{"formula": "homogeneous gas reaction in which Al(CH3)2Cl and Si2H6 swap ligands to yield AlH(CH3)Cl and CH3SiH2SiH3", "xc": "ωB97X-D3(BJ)", "distance between the newly bonded Al and H atoms in the first product [angstrom]": 1.58, "Al–H Mayer bond order in the first product (new bond)": 0.95, "charge on Al in the first product from Hirshfeld population analysis [e]": 0.55, "length of the new silicon–carbon bond in the second reaction product [angstrom]": 1.88, "Mayer bond order (MBO) of the newly formed Si–C bond in the second product": 1.11, "Hirshfeld partial charge on Si at the reaction center of the second product [e]": 0.23}
{"formula": "reactant complex (RC) of the silylation AlH(CH3)2(g) + SiH2Cl2(g) → Al(SiHCl2)(CH3)2(g) + H2(g)", "case": "total electron spin 0", "xc": "ωB97X-D3(BJ)", "aluminum–hydrogen distance for the bond that the reaction cleaves [angstrom]": 1.62, "Al-H Mayer bond order (bond broken by the reaction)": 0.77, "hydrogen–silicon distance for the bond that the reaction cleaves [angstrom]": 1.46, "H-Si Mayer bond order (bond broken by the reaction)": 0.95, "aluminum–silicon distance for the bond that the reaction forms [angstrom]": 3.19, "Mayer bond order of the new Al–Si bond made by the reaction": 0.10}
{"formula": "gaseous AlH2(hmds)⁺", "case": "doublet, cation of: (bis(trimethylsilyl)amido)dihydridoaluminium", "xc": "ωB97X-D3(BJ)", "Al–H interatomic distance (central atom to ligand) [angstrom]": 1.566, "Al-N internuclear distance [angstrom]": 1.879, "hydrogen–aluminum–hydrogen angle [deg]": 134, "H–Al–N interatomic angle [deg]": 113}
{"formula": "gaseous AlH3(SMe2)", "case": "name: (dimethyl sulfide)trihydridoaluminium", "xc": "ωB97X-D3(BJ)", "Al–H interatomic distance (central atom to ligand) [angstrom]": 1.598, "Al-S internuclear distance [angstrom]": 2.428, "smallest H–Al–H valence angle [deg]": 117, "maximum H–Al–H valence angle [deg]": 119, "θ_min(H–Al–S) [deg]": 96, "∠(H–Al–S)_max [deg]": 99}
{"formula": "gaseous AlH(NH3)", "case": "name: amminehydridoaluminium", "xc": "ωB97X-D3(BJ)", "Al–H interatomic distance (central atom to ligand) [angstrom]": 1.671, "Al-N internuclear distance [angstrom]": 2.232, "H–Al–N interatomic angle [deg]": 82}
{"formula": "gaseous AlHBr⁺", "case": "singlet, cation of: bromohydridoaluminium", "xc": "ωB97X-D3(BJ)", "Al-H internuclear distance [angstrom]": 1.544, "Al-Br internuclear distance [angstrom]": 2.140, "Br–Al–H interatomic angle [deg]": 180}
{"formula": "gaseous AlHI⁻", "case": "singlet, anion of: hydridoiodoaluminium", "xc": "ωB97X-D3(BJ)", "Al-H internuclear distance [angstrom]": 1.680, "Al-I internuclear distance [angstrom]": 2.711, "H–Al–I interatomic angle [deg]": 92}
{"formula": "the reactant complex of the gas-phase ligand exchange MoH2Cp2 + Al(CH3)3 → MoH(CH3)Cp2 + AlH(CH3)2", "case": "singlet", "xc": "ωB97X-D3(BJ)", "aluminum–hydrogen distance for the bond that the reaction forms [angstrom]": 1.96, "Mayer bond order of the new Al–H bond made by the reaction": 0.17}
{"formula": "gaseous AlH(SH)⁺", "case": "singlet, cation of: hydrido(sulfanyl)aluminium", "xc": "ωB97X-D3(BJ)", "Al–H interatomic distance (central atom to ligand) [angstrom]": 1.546, "Al-S internuclear distance [angstrom]": 2.098, "H–Al–S interatomic angle [deg]": 179}
{"formula": "gas-phase pre-insertion complex of AlH(CH3)2 and SiCl2 leading to Al(SiHCl2)(CH3)2", "case": "total electron spin 0", "xc": "ωB97X-D3(BJ)", "aluminum–hydrogen distance for the bond that the reaction cleaves [angstrom]": 1.58, "Al-H Mayer bond order (bond broken by the reaction)": 0.96, "aluminum–silicon distance for the bond that the reaction forms [angstrom]": 2.98, "Mayer bond order of the new Al–Si bond made by the reaction": 0.09, "silicon–hydrogen distance for the bond that the reaction forms [angstrom]": 3.95, "Mayer bond order of the new Si–H bond made by the reaction": 0.00}
{"formula": "gaseous AlH(NMe2)2", "case": "name: bis(dimethylamido)hydridoaluminium", "xc": "ωB97X-D3(BJ)", "Al–H interatomic distance (central atom to ligand) [angstrom]": 1.582, "Al–N interatomic distance (central atom to ligand) [angstrom]": 1.777, "H–Al–N interatomic angle [deg]": 118, "nitrogen–aluminum–nitrogen angle [deg]": 123}
{"formula": "gaseous AlH2(vinyl)", "xc": "PBE0-D3(BJ)", "d(Al-H), centre to ligand [angstrom]": 1.586, "d(Al-C), centre to ligand [angstrom]": 1.937, "intrinsic atomic orbital charge on the central Al [e]": 0.81, "q(Al) of the central atom from Bader analysis [e]": 2.25}
{"formula": "gaseous AlH2(hmds)", "case": "name: (bis(trimethylsilyl)amido)dihydridoaluminium", "xc": "ωB97X-D3(BJ)", "Al–H interatomic distance (central atom to ligand) [angstrom]": 1.584, "Al-N internuclear distance [angstrom]": 1.784, "hydrogen–aluminum–hydrogen angle [deg]": 120, "H–Al–N interatomic angle [deg]": 120}
{"formula": "post-reaction complex of the abstraction AlH(CH3)2 + O → Al(CH3)2 + OH in the gas phase", "case": "triplet spin state", "xc": "ωB97X-D3(BJ)", "aluminum–hydrogen distance for the bond that the reaction cleaves [angstrom]": 2.38, "Al-H Mayer bond order (bond broken by the reaction)": 0.04, "oxygen–hydrogen distance for the bond that the reaction forms [angstrom]": 0.96, "Mayer bond order of the new O–H bond made by the reaction": 0.95}
{"formula": "gaseous AlHPh⁺", "case": "singlet, cation of: hydrido(phenyl)aluminium", "xc": "ωB97X-D3(BJ)", "Al–H interatomic distance (central atom to ligand) [angstrom]": 1.555, "Al–C interatomic distance (central atom to ligand) [angstrom]": 1.874, "C–Al–H interatomic angle [deg]": 180}
{"formula": "gaseous AlHFCl", "case": "name: chlorofluorohydridoaluminium", "xc": "ωB97X-D3(BJ)", "Al-H internuclear distance [angstrom]": 1.558, "Al-F internuclear distance [angstrom]": 1.646, "Al-Cl internuclear distance [angstrom]": 2.078, "Cl–Al–F interatomic angle [deg]": 118, "Cl–Al–H interatomic angle [deg]": 122, "F–Al–H interatomic angle [deg]": 120}
{"formula": "the gas-phase ligand exchange Al(CH3)3 + Si2H6 → AlH(CH3)2 + CH3SiH2SiH3", "xc": "ωB97X-D3(BJ)", "distance between the newly bonded Al and H atoms in the first product [angstrom]": 1.59, "Al–H Mayer bond order in the first product (new bond)": 0.94, "charge on Al in the first product from Hirshfeld population analysis [e]": 0.55, "length of the new silicon–carbon bond in the second reaction product [angstrom]": 1.88, "Mayer bond order (MBO) of the newly formed Si–C bond in the second product": 1.11, "Hirshfeld partial charge on Si at the reaction center of the second product [e]": 0.23}
{"formula": "formation of Al(SiHF2)(CH3)2 from AlH(CH3)2 and SiF2 via gas-phase insertion", "xc": "ωB97X-D3(BJ)", "r(Al–H) of the reacting bond in the first reactant [angstrom]": 1.59, "MBO(Al–H) for the reacting bond in the first reactant": 0.94, "Hirshfeld charge q_Al in reactant 1 [e]": 0.55}
{"formula": "gaseous AlH2(SMe)⁺", "case": "doublet, cation of: dihydrido(methanethiolato)aluminium", "xc": "ωB97X-D3(BJ)", "Al–H interatomic distance (central atom to ligand) [angstrom]": 1.553, "Al-S internuclear distance [angstrom]": 2.382, "hydrogen–aluminum–hydrogen angle [deg]": 143, "θ_min(H–Al–S) [deg]": 108, "∠(H–Al–S)_max [deg]": 109}
{"formula": "gaseous AlH(NMe2)⁻", "case": "singlet, anion of: (dimethylamido)hydridoaluminium", "xc": "ωB97X-D3(BJ)", "Al–H interatomic distance (central atom to ligand) [angstrom]": 1.704, "Al-N internuclear distance [angstrom]": 1.866, "H–Al–N interatomic angle [deg]": 95}
{"formula": "gas-phase reaction between AlH(CH3)2 and atomic Cl yielding Al(CH3)2 and HCl by abstraction", "xc": "ωB97X-D3(BJ)", "r(Al–H) of the reacting bond in the first reactant [angstrom]": 1.59, "MBO(Al–H) for the reacting bond in the first reactant": 0.94, "Hirshfeld charge q_Al in reactant 1 [e]": 0.55}
{"formula": "gaseous AlH2Me", "xc": "PBE0-D3(BJ)", "d(Al-H), centre to ligand [angstrom]": 1.589, "d(Al-C), centre to ligand [angstrom]": 1.949, "intrinsic atomic orbital charge on the central Al [e]": 0.86, "q(Al) of the central atom from Bader analysis [e]": 2.25}
{"formula": "gaseous AlH(OH)2⁻", "case": "doublet, anion of: hydridodihydroxoaluminium", "xc": "ωB97X-D3(BJ)", "remark": "the ion is at best metastable", "Al–H interatomic distance (central atom to ligand) [angstrom]": 1.625, "minimum center–ligand bond length r(Al–O) [angstrom]": 1.765, "longest Al–O distance from the central atom to a ligand [angstrom]": 1.772, "θ_min(H–Al–O) [deg]": 108, "∠(H–Al–O)_max [deg]": 114, "oxygen–aluminum–oxygen angle [deg]": 112}
{"formula": "gaseous AlH(NH3)⁺", "case": "doublet, cation of: amminehydridoaluminium", "xc": "ωB97X-D3(BJ)", "Al–H interatomic distance (central atom to ligand) [angstrom]": 1.578, "Al-N internuclear distance [angstrom]": 2.026, "H–Al–N interatomic angle [deg]": 104}
{"formula": "homogeneous gas reaction in which AlCl3 and SiH(CH3)3 swap ligands to yield AlHCl2 and SiCl(CH3)3", "xc": "ωB97X-D3(BJ)", "distance between the newly bonded Al and H atoms in the first product [angstrom]": 1.56, "Al–H Mayer bond order in the first product (new bond)": 0.96, "charge on Al in the first product from Hirshfeld population analysis [e]": 0.54, "length of the new silicon–chlorine bond in the second reaction product [angstrom]": 2.08, "Mayer bond order (MBO) of the newly formed Si–Cl bond in the second product": 1.09, "q_Hirshfeld(Si) in product 2 [e]": 0.39}
{"formula": "gaseous AlH2(NH3)", "case": "name: amminedihydridoaluminium", "xc": "ωB97X-D3(BJ)", "Al–H interatomic distance (central atom to ligand) [angstrom]": 1.607, "Al-N internuclear distance [angstrom]": 2.089, "hydrogen–aluminum–hydrogen angle [deg]": 117, "H–Al–N interatomic angle [deg]": 97}